First-principles data

RS-DDH run on SrPbBi4O8 (Cm), using the BaSrBi4O8 cell parameters finished: calculated Eg = 3.4 eV
CHGNet 0.3.0 (machine-learned potential) run on silicon dioxide (P6222) finished: relative total energy (P41212 phase taken as zero) = 14.11 meV per atom
DFT (r2SCAN) run on delta′-dititanium nitride (I41/amd), (110) in-plane biaxial strain of +2.25% finished: electronic density of states near the Fermi level (within about 0.2 eV) = 0.421 states/eV per atom, energy relative to the unstrained structure = 11.29 meV per atom, average in-plane normal stress (+ tensile, − compressive) = 6.471 GPa
SevenNet-l3i5 (machine-learned potential) run on SrMgAg4Sn2 (R-3m) (remark: without LO-TO splitting) finished: ω_max(Γ) = 237 cm-1
BLYP+D3(BJ) run on Mg3HgZn2S6 (Cm) finished: calculated Eg = 2.1 eV
optB86b-vdW run on C2H8ClN5O (P-1), -1.5% uniaxial strain along [001] (remark: doubtful) finished: average electron effective mass = 4.38 m_e
DFT (r2SCAN) run on Y2ScBN4 (I-4m2) finished: strong optical absorption onset E_onset at 10 μm⁻¹ = 1.211 eV, R(589 nm) = 30.60 %, RI at 589 nm = 3.090, imaginary part of the refractive index at 589 nm = 1.040, RI at 193 nm = 2.251, imaginary part of the refractive index at 193 nm = 1.474
hybrid DFT (HSE06) run on MnMoP2 (P63/mmc) finished: calculated Eg = 0.0 eV
DFT (r2SCAN) run on Sc2NiAlO6 (R3) finished: volume per atom = 10 Å3/atom
DFT (r2SCAN) run on TiIrCoCu (F-43m) finished: magnetic moment = 0.2 μ_B/atom
hybrid DFT (HSE06) run on BaInVF6 (P3m1), up-up-down magnetic order finished: magnetic moment = 0.1 μ_B/atom
DFT (r2SCAN) run on Ba2C3 (Pnnm) finished: volume per atom = 23 Å3/atom
HSE06+BSE run on C3H9ClSn (P21/m) finished: lowest direct exciton binding energy = 1.562 eV, first bright exciton energy EX = 4.513 eV, 589 nm refractive index with excitonic contributions included = 1.751
DFT (r2SCAN) run on Sn2Sb3O10 (C2/m) finished: crystal density = 6.316 g/cm^3, mean nearest-neighbour distance = 2.039 Å, c-axis lattice parameter = 5.096 Å, conventional unit-cell parameter β = 96.07 degrees, average of the 4 shortest interatomic distances from the Sb site = 2.083 Å
DFT (PBEsol) run on Ru7Rh2Ni (P3m1), (0001) in-plane biaxial strain of -4.5% finished: volume per atom = 12 Å3/atom
MEAM (force field) run on Ni2MnFe (P4/mmm) finished: energy difference ΔE with respect to the Pmmm ordered configuration = -8.024 meV per atom
DFT (PBEsol) run on ordered Mg0.75Cd0.25F2 (Cmmm), (100) in-plane biaxial strain of +1.5% (remark: doubtful) finished: hole eff. mass (directional harmonic avg.) = 1.597 m_e
DD-r2SCANH run on trifluorophosphine (P63), external pressure of 3 GPa finished: calculated Eg = 10.3 eV
SevenNet-l3i5 (machine-learned potential) run on Au7Ni2 (P-31m), -1.5% strain along [1-100], no Poisson relaxation finished: energy relative to the unstrained structure = 2.124 meV per atom, tension-positive uniaxial stress = -2.774 GPa
DFT-LDA run on LaMnTiPb2 (I-4m2) (remark: not the ground state; doubtful; without LO-TO splitting) finished: ω_max(Γ) = 246 cm-1
DFT (r2SCAN) run on Zn4Sn3SiP8 (C2) finished: volume per atom = 22 Å3/atom
DFT (PBEsol) run on Sc5AsTe4 (Immm) finished: Debye temperature from elastic constants = 281.3 K
DFT (r2SCAN) run on Ti5WRu4 (P4/mmm), external pressure of 2 GPa finished: change in cell volume = -0.874 %
DFT (r2SCAN) run on A15 Nb3In, (001) in-plane biaxial strain of +2% finished: crystal density = 8.563 g/cm^3, mean nearest-neighbour distance = 2.699 Å, shortest In nearest-neighbour distance = 2.956 Å, distance from In to its farthest first-shell neighbor = 3.007 Å, strain along the (001) plane normal = -1.861 %